Computed values

## H-covered Si(110) with one adatom bound to each topmost Si, etch step (*Si)(*SiH)2Si• + C2F6(g) → (*Si)(*SiH)2SiF + CF3(CF2)(g) (the dangling bond taking F from C2F6), 1.25 nm² slab model
r2SCAN+rVV10 results
remark: its k-points omit Γ, so the gap may be too wide
lowest unoccupied level of the slab (after the step, with any gaseous product gone, relative to vacuum): -3.37 eV